DFT results

Formula; Symmetry; System; Functional; Remark; Surface energy σ [J/m²]
NpTe; Fm-3m; (110) surface, 10.8 Å film; r2SCAN+SOC; doubtful: it includes the strain energy of another functional's geometry; 0.5
Ga2Zn4Y(110) surface; Cmmm; thickness t = 11.6 Å; DFT (r2SCAN); -; 1.2
RhAsS(010) surface; Pmn21; thickness t = 9.4 Å; SOGGA; doubtful: it includes the strain energy of another functional's geometry; 2.0
Hf2NbCN2; I4mm; (110) surface, 9.0 Å film; MACE-MPA-0 (machine-learned potential); -; 1.5
MoWZn2N4(11-20) surface; P-6m2; thickness t = 5.8 Å; rev-vdW-DF2; doubtful: it includes the strain energy of another functional's geometry; 2.7
In2Sc3Mg(110) surface; P4/mmm; thickness t = 7.5 Å; hybrid DFT (HSE06); doubtful: it includes the strain energy of another functional's geometry; 1.1
Cu3Pt(100) surface; I4/mmm; thickness t = 3.7 Å; MEAM (force field); -; 1.6
NiCoRu(010) surface; Pmm2; thickness t = 8.9 Å; DFT (r2SCAN); doubtful: it includes the strain energy of another functional's geometry; 2.7
Zn2CuAu(100) surface; Pmmn; thickness t = 4.4 Å; DFT (r2SCAN); -; 0.9
CdMg5S6(010) surface; C2/m; thickness t = 5.5 Å; r2SCAN+rVV10+SOC; doubtful: it includes the strain energy of another functional's geometry; 1.3
Ca2LaBiO6; R-3; (11-20) surface, 6.0 Å film; DFT-PBEsol; -; 1.0
ScO(11-20) surface; R-3m; thickness t = 6.6 Å; DFT (r2SCAN); -; 1.2
CuAuPd4(101) surface; P4/mmm; thickness t = 10.7 Å; DFT (LDA); doubtful: it includes the strain energy of another functional's geometry; 2.0
AgSnInSe3; Cmcm; (110) surface, 11.3 Å film; DFT-PBEsol; -; 0.4
Al5Pd4Co(110) surface; P4/mmm; thickness t = 8.5 Å; BLYP; doubtful: it includes the strain energy of another functional's geometry; 0.8
Au3In4Sn2; I-4m2; (100) surface, 4.6 Å film; DFT (r2SCAN); -; 0.6
Al3Ni5(100) surface; Pbam; thickness t = 9.9 Å; hybrid DFT (HSE06); doubtful: it includes the strain energy of another functional's geometry; 2.3
Cd3Mg2S5(100) surface; Imm2; thickness t = 8.1 Å; PET-OMAD-S (machine-learned potential); -; 0.5
NbTaTi2C4(110) surface; P4mm; thickness t = 8.8 Å; hybrid DFT (HSE06); doubtful: it includes the strain energy of another functional's geometry; 1.7
SnCo4Sc5(110) surface; P4/mmm; thickness t = 6.5 Å; hybrid DFT (HSE06); doubtful: it includes the strain energy of another functional's geometry; 1.5
Mo2HfN3(10-10) surface; P6322; thickness t = 13.0 Å; r2SCAN+SOC; doubtful: it includes the strain energy of another functional's geometry; 2.5
ZnSc4(101) surface; I4/mmm; thickness t = 12.7 Å; DFT (r2SCAN); -; 1.5
Ac2CsF7(100) surface; Cmmm; thickness t = 7.8 Å; DFT-PBEsol; -; 0.3
PtIrYSi2(100) surface; P4/nmm; thickness t = 10.2 Å; HSE12; doubtful: it includes the strain energy of another functional's geometry; 1.9